Computed values

As measured, NiSb (P63/mmc) has a = 3.942, c = 5.155 Å (breithauptite, niccolite type, 298 K, X-ray diffraction) and a density of 8.23 g/cm³ (breithauptite, specific gravity).
Q: What does PBEsol give for breithauptite (NiSb)?
A: The lattice constant a is 3.914 Å, the lattice constant c is 5.073 Å, the density is 8.906 g/cm³ and the mean distance to the nearest neighbour is 2.564 Å.

As measured, TiAl (tetragonal P4/mmm) has a = 2.831, c = 4.067 Å (phase in multiphase Ta-doped Ti-Al alloy, XRD Rietveld refinement). As measured, TiAl (γ, P4/mmm) has a density of 3.7 g/cm³.
Q: What does PBEsol give for gamma-TiAl (P4/mmm)?
A: The lattice constant a is 2.795 Å, the lattice constant c is 4.038 Å, the density is 3.941 g/cm³, the mean distance to the nearest neighbour is 2.795 Å, the shortest distance from Al to its first shell of neighbours is 2.795 Å and the longest distance from Al to its first shell of neighbours is 2.825 Å.